Q: What does r2SCAN give for Nb3FeB7 (Cmcm)?
A: The ω<sub>p</sub> is 3.46 eV, the root-mean-square Fermi velocity is 4.15 ×10⁵ m/s, the resistivity–mean free path product (ρλ) is 18.9 ×10⁻¹⁶ Ω m², the smallest principal plasma frequency is 3.09 eV, the highest plasma frequency ω<sub>p</sub> in any direction is 3.95 eV and the best-axis ρλ is 15.6 ×10⁻¹⁶ Ω m².

Task: estimate the r2SCAN result for AlGaPd<sub>2</sub>Sr (P4/nmm, no. 129).
Answer: zz component of the Sr electric-field-gradient tensor in its principal axis system 0.99 ×10²¹ V/m², EFG asymmetry parameter η at the Sr site 0.00, Sr quadrupolar coupling constant C<sub>Q</sub> (absolute value) 7.27 MHz, highest-frequency Sr NQR line 1.21 MHz, zz component of the Ga electric-field-gradient tensor in its principal axis system -2.72 ×10²¹ V/m² and EFG asymmetry parameter η at the Ga site 0.00

Task: estimate the r2SCAN+rVV10 result for C16H24Cl4CuN2 (C2).
Answer: convex hull distance ΔE<sub>hull</sub> 104 meV/atom, E<sub>coh</sub> 4.46 eV/atom and crystal density 1.52 g/cc

Task: estimate the r2SCAN result for GaV<sub>3</sub>Nb<sub>2</sub> (R-3m, no. 166).
Answer: unscreened Drude plasma energy 3.83 eV, energy of the lowest-lying plasmon 19.74 eV, −ε′/ε″ (633 nm) 0.13, α<sub>s</sub> (opaque sample) 37 %, light transmittance τ<sub>v</sub> of a 10 nm layer 17 % and hyperbolic bandwidth 0.00 eV

Q: What does r2SCAN shifted to the HSE06 gap+SOC give for AcNa<sub>3</sub>O<sub>3</sub> (Pm-3m, no. 221)?
A: The optical absorption coefficient for vertical transitions at a wavelength of 589 nm is 1.4 per μm and the maximum theoretical PV efficiency for a 0.5-micrometer-thick absorber (direct absorption only) is 25.3 %.

Task: estimate the r2SCAN+rVV10 result for GaCa<sub>2</sub>GeP (P2<sub>1</sub>/m, no. 11).
Answer: mean net atomic charge of Ca from Bader analysis 1.43 e, mean net atomic charge of Ga from Bader analysis 0.07 e, mean net atomic charge of Ge from Bader analysis -1.27 e and mean net atomic charge of P from Bader analysis -1.66 e

Q: What does r2SCAN give for Nb<sub>2</sub>TaSi<sub>6</sub> (C222, no. 21)?
A: The reflectance at 450 nm is 53 %, the reflectance at 550 nm is 52 %, the reflectance at 633 nm is 47 % and the reflectance at 650 nm is 47 %.

Q: What does r2SCAN+rVV10 give for Au<sub>2</sub>La<sub>6</sub>NS (P2<sub>1</sub>/c, no. 14)?
A: The V/N is 27.7 A^3/atom.

Task: estimate the r2SCAN result for PtRaPoO<sub>6</sub> (P312, no. 149).
Answer: distance between the nearest platinum and oxygen atoms 2.00 Å, distance between the nearest polonium and oxygen atoms 2.09 Å and distance between the nearest radium and oxygen atoms 2.76 Å

Task: estimate the r2SCAN+rVV10 result for BiSnRb<sub>2</sub> (Pbcm, no. 57).
Answer: average Bader volume of Rb 31.1 Å³, average Bader volume of Sn 42.9 Å³ and average Bader volume of Bi 54.0 Å³

Q: What does r2SCAN give for FeNi2Pt6 (Fmmm)?
A: The average Bader volume of Fe is 9.2 Å³, the average Bader volume of Ni is 9.8 Å³ and the average Bader volume of Pt is 16.2 Å³.

Q: What does r2SCAN+rVV10 give for C<sub>13</sub>H<sub>13</sub>N<sub>3</sub>O<sub>4</sub> (P2<sub>1</sub>, no. 4)?
A: The distance between the nearest hydrogen and nitrogen atoms is 1.01 Å, the distance between the nearest carbon and hydrogen atoms is 1.08 Å, the distance between the nearest oxygen and nitrogen atoms is 1.23 Å, the distance between the nearest carbon and oxygen atoms is 1.26 Å, the distance between the nearest carbon and nitrogen atoms is 1.37 Å and the nearest-neighbour C–C distance is 1.38 Å.

Task: estimate the r2SCAN result for Ba<sub>3</sub>Sc<sub>2</sub>P<sub>4</sub>O<sub>16</sub> (P2<sub>1</sub>/c, no. 14).
Answer: K/μ 1.45, longitudinal sound velocity 5.17 km s⁻¹, S-wave velocity V<sub>S</sub> 3.10 km s⁻¹, Debye velocity 3.43 km s⁻¹, Debye temperature θ<sub>D</sub> 421 K and lower limit of lattice thermal conductivity 1.1 W/(m·K)

Q: What does r2SCAN shifted to the HSE06 gap give for Sn<sub>6</sub>SiO<sub>8</sub> (P6<sub>3</sub>mc, no. 186)?
A: The ordinary-ray index of refraction at a wavelength of 589 nm is 2.46 and the refractive index for 589 nm light polarised parallel to the c-axis is 2.36.

Task: estimate the r2SCAN shifted to the HSE06 gap result for Sr2LaTa3O11 (Immm).
Answer: n(0) 2.00, optical dielectric constant 4.01, 589 nm refractive index 2.05, long-wavelength birefringence 0.039, Δn at 589 nm 0.043 and Abbe value 33

Task: estimate the r2SCAN result for LaRh2Pd3 (Cmmm).
Answer: number of electrons in occupied 4d states per Pd atom 9.2 and barycentre of the filled part of the Pd 4d band referenced to the Fermi energy -3.03 eV